Simulation summary

With GGA-PBEsol, we obtain for MnP-type molybdenum monoarsenide a calculated energy gap of 0.0 eV. Calculations on the (111) surface of SrAgGe2 in Cmcm with r²SCAN yield a specific surface energy of 0.7 J/m². With r²SCAN, we obtain for rhombohedral Al7Cu2Y3 (02-21) in R-3m, #166 a specific surface energy of 1.4 J/m². With r2SCAN+rVV10, we obtain for Tl2B12H12 in Fm-3 a shear modulus of 6 GPa and a Young's modulus E of 16 GPa. With AMSET (r2SCAN's bands fitted to HSE06's, with spin-orbit coupling), we obtain for orthorhombic Ga2Ru in Fddd, #70 (temperature: 600, bands: hse06, carriers: holes, doping: 19) a S (AMSET, p = 10¹⁹ cm⁻³, T = 600 K) of 205 μV/K, an AMSET power factor S²σ at optimal hole doping at 600 K of 63.5 μW/(cm K²), a maximum p-type power factor along the best axis at 600 K from AMSET of 65.1 μW/(cm K²), an AMSET p-type PF_best/PF_worst at 600 K and the optimal doping for the best axis of 1.1 and a dimensionless figure of merit at 600 K, optimized over hole concentration, for an assumed phonon thermal conductivity of 0.74. With r2SCAN, from the Fermi surface, we obtain for tetragonal Ir2ScSi2 in I4/mmm, #139 an average unscreened plasma frequency of 4.48 eV. Calculations on CaPd2Ga in Pnma with r²SCAN yield a magnetization M of 0.0 Bohr magnetons per atom. With r²SCAN, we obtain for tetragonal VPbO3 (110) in P4mm, #99 an E_vac − E_VBM of 4.3 eV. With PBEsol, with HSE06's band energies, we obtain for rhombohedral ScNaTe2 in R-3m, #166 an acoustic phonon contribution to electron resistivity (to the nearest 5%) of 0.00 %, a momentum relaxation time τm of electrons of 17 fs, a best-axis electron mobility from a full-matrix-element calculation of 58 cm²/Vs, a thermopower magnitude at an electron density of 10¹⁸ cm⁻³ from the same model of 520 μV/K, a m*_DOS (electrons, HSE06 bands) of 1.72 mₑ and a thermopower magnitude at a hole density of 10¹⁸ cm⁻³ from the same model of 360 μV/K. Calculations on trigonal AlNbTiC in P-3m1, #164 with r²SCAN yield a calculated density of 5.24 g cm⁻³, an E_hull (compound itself excluded from the hull) of 21 meV atom⁻¹, a cohesive energy per atom of 6.27 eV/atom and a DOS(EF) of 0.26 per eV per atom. Calculations on trigonal TaZnO3 (0001) in P-31m, #162 with r²SCAN yield a specific surface energy of 0.7 J/m². Calculations on trigonal Al2Mg2Te5 in P-3m1, #164 with r2SCAN+rVV10 yield a B0 of 32 GPa.